First-principles data

crystal; space group; method; result
BaAl2Sb2O7; R32; r²SCAN; "shear modulus 25 GPa; Young's modulus 65 GPa"
indium carbide (In8C); Fm-3m; r²SCAN; net magnetic moment 0.00 μB/atom